We ran r²SCAN on CrCo5Al6 [Cmmm] and found that its electronic density of states at the Fermi level N(EF) is 0.22 per eV per atom. We ran r²SCAN on orthorhombic Ti3MoSn2 [No. 65] and found that its electron occupation of the 3d subshell per titanium atom is 2.9, its occupied Ti 3d band centre relative to EF is -1.73 eV, its electron occupation of the 4d subshell per molybdenum atom is 5.5, its occupied Mo 4d band centre relative to EF is -1.96 eV, its electron occupation of the 5s subshell per tin atom is 1.3 and its occupied Sn 5s band centre relative to EF is -8.42 eV. We ran r²SCAN on orthorhombic AuAs3 [No. 25] and found that its ε2 at 0.5 eV excluding the intraband (Drude) term is 74, its ε2 at 0.75 eV excluding the intraband (Drude) term is 78, its ε2 at 1 eV excluding the intraband (Drude) term is 58, its ε2 at 1.25 eV excluding the intraband (Drude) term is 30, its ε2 at 1.5 eV excluding the intraband (Drude) term is 21 and its ε2 at 2 eV excluding the intraband (Drude) term is 22. When orthorhombic Dy6Co2Al [No. 71] is calculated with r²SCAN, the shortest Co–Co bond length is 2.22 angstrom, the Dy–Co nearest-neighbor distance is 2.66 angstrom and the Dy–Al nearest-neighbor distance is 3.02 angstrom. We ran r²SCAN on orthorhombic SrCoZn [No. 74] and found that its principal EFG component Vzz at the Sr site is 3.84 ×10²¹ V/m², its quadrupole asymmetry parameter for strontium is 0.74, its Sr quadrupolar coupling constant CQ (absolute value) is 28.3 MHz, its highest zero-field quadrupole resonance frequency of the Sr nuclei is 4.50 MHz, its principal EFG component Vzz at the Co site is 2.94 ×10²¹ V/m² and its quadrupole asymmetry parameter for cobalt is 0.81. When hexagonal La7Ni3 [No. 186] is calculated with r²SCAN, the hyperbolic bandwidth is 0.00 eV and the avg. Im ε_inter for λ from 800 to 2500 nm is 59. When monoclinic BaSnI4 [No. 12] is calculated with r2SCAN+rVV10, the occupied I 5p band centre relative to the VBM is -1.72 eV. When W3Ni3C [Fd-3m] is calculated with r²SCAN, the volume is 11.9 Å³ per atom.